First-principles data

With PBEsol, we obtain for zvyagintsevite (PbPd3) an incompressibility of 160 GPa. Calculations on In2SSe2 (Cm, No. 8) with PBEsol yield an incompressibility of 24 GPa. With PBEsol, we obtain for Zn3HfAg2 (P4/mmm, No. 123) an incompressibility of 116 GPa. Calculations on LiSnP (P3m1) with rev-vdW-DF2 yield an incompressibility of 29 GPa. With PET-MAD-S 1.6 (machine-learned potential), we obtain for AlYTe2 (Pm, No. 6) an incompressibility of 52 GPa. With r2SCAN, we obtain for VAlO4 (Cmcm, No. 63) an incompressibility of 121 GPa. With PET-OMat-S (machine-learned potential), we obtain for ZnPd2Ni (Fm-3m, No. 225) an incompressibility of 157 GPa. Calculations on Al4AgNiIr2 (Cmmm, No. 65) with MACE-MPA-0 (machine-learned potential) yield an incompressibility of 168 GPa.